DFT results

pristine (111) facet of Pt, ordered monolayer of the phosphonic acid C12H11O3P (R-PO(OH)2 → RPO3H* + ½ H2, R = biphenyl-4-yl), coverage 5 molecules nm⁻², 2 per surface cell by rev-vdW-DF2 (remark: this kind of calculation missed its lab check; such changes were mostly too negative; includes a rearrangement of the surface) -> work function change upon coating -2.75 eV
bare (100) surface of ZrN, ordered monolayer of the phosphonic acid C8H19O3P (R-PO(OH)2 → RPO3H* + ½ H2, R = octyl), coverage 3.82 molecules nm⁻², 2 per surface cell by rev-vdW-DF2 (remark: this kind of calculation missed its lab check; such changes were mostly too negative) -> work function change upon coating 0.26 eV
pristine (110) facet of Ta, ordered monolayer of the carboxylic acid C12H24O3 (R-COOH → RCOO* + ½ H2, R = 11-hydroxyundecyl), coverage 3.72 molecules nm⁻², 2 per surface cell by rev-vdW-DF2 (remark: this kind of calculation missed its lab check; such changes were mostly too negative; a carboxylate has bent over, and binds through its carbon too) -> work function change upon coating -1.08 eV
pristine (111) facet of Ni, ordered monolayer of the thiol C11H22S (R-SH → RS* + ½ H2, R = undec-10-enyl), coverage 4.81 molecules nm⁻², 1 per surface cell by optB88-vdW on rev-vdW-DF2 geometries (remark: this kind of calculation missed its lab check; such changes were mostly too negative; noisy by about 0.05 eV) -> work function change upon coating -1.72 eV
bare (101) surface of anatase TiO₂, ordered monolayer of the carboxylic acid C13H23F3O2 (R-COOH → RCOO* + H*, R = 12,12,12-trifluorododecyl, H* on a surface anion), coverage 3.45 molecules nm⁻², 2 per surface cell by r²SCAN+rVV10 on rev-vdW-DF2 geometries (remark: this kind of calculation missed its lab check; such changes were mostly too negative) -> ΔΦ (vacuum level shift, no band bending) -0.33 eV
bare β-Ga2O3(010), ordered monolayer of the thiol C18H38S (R-SH → RS* + H*, R = octadecyl, H* on a surface anion), 1.46 molecules per nm², 1 per cell by optB88-vdW on rev-vdW-DF2 geometries (remark: this kind of calculation missed its lab check; such changes were mostly too negative; includes a rearrangement of the surface) -> ΔΦ (vacuum level shift, no band bending) -0.10 eV
bare (110) surface of RuAl, ordered monolayer of the amine C4H11N (R-NH2 → RNH2*, R = butyl), coverage 3.99 molecules nm⁻², 1 per surface cell by r²SCAN+rVV10 on rev-vdW-DF2 geometries (remark: this kind of calculation missed its lab check; r2SCAN+rVV10's magnetism here may be an artefact; such changes were mostly too negative) -> work function change upon coating -2.67 eV
pristine (111) facet of Ir, ordered monolayer of the alcohol C8H18O (R-OH → RO* + ½ H2, R = octyl), coverage 4.49 molecules nm⁻², 2 per surface cell by BEEF-vdW on rev-vdW-DF2 geometries (remark: this kind of calculation missed its lab check; such changes were mostly too negative) -> work function change upon coating -0.88 eV
bare (1-102)-oriented α-Al₂O₃ substrate, ordered monolayer of the carboxylic acid C11H5F17O2 (R-COOH → RCOO* + H*, R = 1H,1H,2H,2H-perfluorodecyl, H* on a surface anion), coverage 2.05 molecules nm⁻², 1 per surface cell by rev-vdW-DF2 (remark: this kind of calculation missed its lab check; such changes were mostly too negative) -> ΔΦ (vacuum level shift, no band bending) -1.11 eV
uncoated wurtzite-phase ZnO (10-10), ordered monolayer of the thiol C11H25NS (R-SH → RS* + H*, R = 11-aminoundecyl, H* on a surface anion), coverage 4.47 molecules nm⁻², 3 per surface cell by rev-vdW-DF2 (remark: this kind of calculation missed its lab check; such changes were mostly too negative) -> ΔΦ (vacuum level shift, no band bending) -1.73 eV
pristine (111) facet of Al, ordered monolayer of the amine C10H6F17N (R-NH2 → RNH2*, R = 1H,1H,2H,2H-perfluorodecyl), coverage 3.63 molecules nm⁻², 1 per surface cell by r²SCAN+rVV10 on rev-vdW-DF2 geometries (remark: this kind of calculation missed its lab check; such changes were mostly too negative; a thicker slab binds a little more weakly) -> work function change upon coating -1.48 eV
OH-saturated 4H-SiC(0001), each outermost Si carrying one OH, ordered monolayer of the aminosilane C16H37NSi (O-H* + R-SiMe2(NMe2) → O-SiMe2R* + HNMe2, R = dodecyl), coverage 3.05 molecules nm⁻², 1 per surface cell by r²SCAN+rVV10 on rev-vdW-DF2 geometries (remark: this kind of calculation missed its lab check; on the hexagonally stacked one of this polytype's two terraces; such changes were mostly too negative; the uncoated slab has two close forms, which differ in work function; the reference surface relaxed to a lower form) -> ΔΦ (vacuum level shift, no band bending) -0.40 eV
pristine (111) facet of Ag, ordered monolayer of the sulfonic acid C4H10O3S (R-SO3H → RSO3* + ½ H2, R = butyl), coverage 3.97 molecules nm⁻², 2 per surface cell by optB88-vdW on rev-vdW-DF2 geometries (remark: this kind of calculation missed its lab check; such changes were mostly too negative; noisy by about 0.05 eV) -> work function change upon coating 0.07 eV
bare (100) surface of TiN, ordered monolayer of the alcohol C8H18O (R-OH → RO* + ½ H2, R = octyl), coverage 3.2 molecules nm⁻², 2 per surface cell by rev-vdW-DF2 (remark: this kind of calculation missed its lab check; such changes were mostly too negative) -> work function change upon coating 0.32 eV
pristine (111) facet of Au, ordered monolayer of the phosphonic acid C2H7O3P (R-PO(OH)2 → RPO3H* + ½ H2, R = ethyl), coverage 4.58 molecules nm⁻², 1 per surface cell by r²SCAN+rVV10 on rev-vdW-DF2 geometries (remark: this kind of calculation missed its lab check; such changes were mostly too negative; without the herringbone reconstruction) -> work function change upon coating -1.05 eV
pristine (110) facet of Mo, ordered monolayer of the alcohol C8H18O (R-OH → RO* + ½ H2, R = octyl), coverage 4.77 molecules nm⁻², 1 per surface cell by optB88-vdW on rev-vdW-DF2 geometries (remark: this kind of calculation missed its lab check; such changes were mostly too negative; noisy by about 0.05 eV) -> work function change upon coating -2.08 eV
bare (10-10) surface of AlN, ordered monolayer of the amine C12H27N (R-NH2 → RNH2*, R = dodecyl), coverage 3.24 molecules nm⁻², 1 per surface cell by BEEF-vdW on rev-vdW-DF2 geometries (remark: this kind of calculation missed its lab check; such changes were mostly too negative; protons moved, so the layer isn't quite the equation's product) -> ΔΦ (vacuum level shift, no band bending) -0.26 eV
bare (100) surface of MgO, ordered monolayer of the amine C12H27N (R-NH2 → RNH2*, R = dodecyl), coverage 3.25 molecules nm⁻², 2 per surface cell by BEEF-vdW on rev-vdW-DF2 geometries (remark: this kind of calculation missed its lab check; such changes were mostly too negative) -> ΔΦ (vacuum level shift, no band bending) -1.38 eV
clean rutile GeO₂(110), ordered monolayer of the phosphonic acid C10H6F17O3P (R-PO(OH)2 → RPO3H* + H*, R = 1H,1H,2H,2H-perfluorodecyl, H* on a surface anion), coverage 3.74 molecules nm⁻², 2 per surface cell by r²SCAN+rVV10 on rev-vdW-DF2 geometries (remark: this kind of calculation missed its lab check; sensitive to the slab's thickness; such changes were mostly too negative; a proton has passed between the heads, so the equation gives their average form) -> ΔΦ (vacuum level shift, no band bending) -0.73 eV
unmodified ZrO₂(001) in the monoclinic phase, ordered monolayer of the carboxylic acid C13H26O2 (R-COOH → RCOO* + H*, R = dodecyl, H* on a surface anion), coverage 3.73 molecules nm⁻², 1 per surface cell by rev-vdW-DF2 (remark: this kind of calculation missed its lab check; such changes were mostly too negative; the surface may rebuild to a lower form; includes a rearrangement of the surface) -> ΔΦ (vacuum level shift, no band bending) -1.49 eV
bare hexagonal La2O3(0001), ordered monolayer of the amine C8H19N (R-NH2 → RNH2*, R = octyl), 2.99 molecules per nm², 2 per cell by BEEF-vdW on rev-vdW-DF2 geometries (remark: this kind of calculation missed its lab check; such changes were mostly too negative) -> ΔΦ (vacuum level shift, no band bending) -1.15 eV
unmodified HfO₂(001) in the monoclinic phase, ordered monolayer of the phosphonic acid C11H23O3P (R-PO(OH)2 → RPO3H* + H*, R = undec-10-enyl, H* on a surface anion), coverage 3.79 molecules nm⁻², 1 per surface cell by r²SCAN+rVV10 on rev-vdW-DF2 geometries (remark: this kind of calculation missed its lab check; such changes were mostly too negative; the surface may rebuild to a lower form; includes a rearrangement of the surface) -> ΔΦ (vacuum level shift, no band bending) -1.26 eV
bare tetragonal SrTiO3(001), TiO2-ended, ordered monolayer of the sulfonic acid C12H26O3S (R-SO3H → RSO3* + H*, R = dodecyl, H* on a surface anion), coverage 3.3 molecules nm⁻², 1 per surface cell by optB88-vdW on rev-vdW-DF2 geometries (remark: this kind of calculation missed its lab check; such changes were mostly too negative) -> ΔΦ (vacuum level shift, no band bending) -1.12 eV
pristine (111) facet of Rh, ordered monolayer of the sulfonic acid C4H10O3S (R-SO3H → RSO3* + ½ H2, R = butyl), coverage 3.22 molecules nm⁻², 1 per surface cell by optB88-vdW on rev-vdW-DF2 geometries (remark: this kind of calculation missed its lab check; such changes were mostly too negative; noisy by about 0.05 eV) -> work function change upon coating -2.13 eV
bare θ-TaN(0001), ending in Ta, ordered monolayer of the thiol C6H6S (R-SH → RS* + ½ H2, R = phenyl), 4.48 molecules per nm², 2 per cell by optB88-vdW on rev-vdW-DF2 geometries (remark: this kind of calculation missed its lab check; such changes were mostly too negative; noisy by about 0.05 eV; a ring has leant over, and binds through its carbons) -> work function change upon coating -2.16 eV
diamond(111), with one H on each top C atom, ordered monolayer of the alkyne C6H10 (C-H* + R-C≡CH → C-CH=CHR*, R = butyl), 4.56 molecules per nm², 1 per cell by BEEF-vdW on rev-vdW-DF2 geometries (remark: this kind of calculation missed its lab check; such changes were mostly too negative) -> ΔΦ (vacuum level shift, no band bending) -0.47 eV
pristine (100) facet of Cu, ordered monolayer of C6H6O (R-OH → RO* + ½ H2, R = phenyl), coverage 4.51 molecules nm⁻², 2 per surface cell by optB88-vdW on rev-vdW-DF2 geometries (remark: this kind of calculation missed its lab check; such changes were mostly too negative; noisy by about 0.05 eV) -> work function change upon coating -0.30 eV
pristine (0001) facet of Re, ordered monolayer of the thiol C8H18S (R-SH → RS* + ½ H2, R = octyl), coverage 3.81 molecules nm⁻², 1 per surface cell by optB88-vdW on rev-vdW-DF2 geometries (remark: this kind of calculation missed its lab check; such changes were mostly too negative; noisy by about 0.05 eV) -> work function change upon coating -1.61 eV
bare Co(0001), ordered monolayer of the thiol C12H26S (R-SH → RS* + ½ H2, R = dodecyl), 4.76 molecules per nm², 1 per cell by optB88-vdW on rev-vdW-DF2 geometries (remark: this kind of calculation missed its lab check; such changes were mostly too negative; noisy by about 0.05 eV) -> work function change upon coating -1.88 eV
H-passivated Ge(111) surface with one H per top-layer Ge, ordered monolayer of the alkene C20H40 (Ge-H* + R-CH=CH2 → Ge-CH2CH2R*, R = octadecyl), coverage 4.81 molecules nm⁻², 2 per surface cell by optB88-vdW on rev-vdW-DF2 geometries (remark: this kind of calculation missed its lab check; such changes were mostly too negative) -> ΔΦ (vacuum level shift, no band bending) -0.91 eV
pristine (110) facet of Nb, ordered monolayer of the phosphonic acid C12H27O3P (R-PO(OH)2 → RPO3H* + ½ H2, R = dodecyl), coverage 5.21 molecules nm⁻², 2 per surface cell by rev-vdW-DF2 (remark: this kind of calculation missed its lab check; such changes were mostly too negative) -> work function change upon coating -2.38 eV
β-Si3N4(0001) with 6.0 OH and 6.0 NH per nm², ordered monolayer of the aminosilane C15H33NSi (O-H* + R-SiMe2(NMe2) → O-SiMe2R* + HNMe2, R = undec-10-enyl), 2 molecules per nm², 1 per cell by optB88-vdW on rev-vdW-DF2 geometries (remark: this kind of calculation missed its lab check; such changes were mostly too negative) -> ΔΦ (vacuum level shift, no band bending) -0.99 eV